First-principles data

Compound  Symmetry  Case  Functional  Result
indium bismuth oxide InBiO₂  #194  biaxially strained by -2.4% in the (112̄0) plane  r2SCAN+SOC  density of states within about 0.2 eV of the Fermi level 0.156 states/eV per atom; mean in-plane stress, positive in tension -5.754 GPa
Sc-Pt-Al compound ScPt₂Al  #194  -  DFT-PBEsol  phonon-limited resistivity at 300 K 24 μΩ cm
In3NAs2  P3m1  -  DFT-r2SCAN  lattice constant a 4.052 Å; lattice constant c 10.07 Å; density 5.894 g/cm³; mean distance to the nearest neighbour 2.405 Å
LaPdZnGe2  I-4m2  -  DFT-HSE06  formation energy -0.8 eV/atom